rutile SnO2 (P4_2/mnm, No. 136) | PBE | direction-averaged hole mass m_h (harmonic mean): 1.462 mₑ
ordered Zr0.5Ti0.5O2 (C2/m, No. 12), ε_biax = -0.5% in the (001) plane | PBEsol (remark: doubtful) | direction-averaged hole mass m_h (harmonic mean): 2.331 mₑ